Simulation summary

crystal	space group	system	method	remark	result
PtSn2S4Se2	Cm	nanosheet, layer count 1	r²SCAN+D3(BJ)	doubtful	conduction band minimum below the vacuum level 4.9 eV
Au4K16TeCl11	I4/mmm	-	M11	-	calculated E_LUMO − E_HOMO 5.584 eV; highest spin moment of any atom 0.551 Bohr magnetons
Sn6Ta6La	P6/mmm	neutral La_{i}, 26-atom supercell	HSE12	-	density of states within about 0.4 eV of the Fermi energy 0.302 states/eV per atom
SnCuHf	P31m	Zn_{Cu}, 1-in-9 replacement	SOGGA	-	density of states within about 0.4 eV of the Fermi energy 0.478 states/eV per atom